DFT results

| crystal | space group | functional | average distance between In and its 10 nearest neighbours [angstrom] |
|---|---|---|---|
| orthorhombic GaIn₃AlPt | I2₁2₁2₁ | r2SCAN | 3.032 |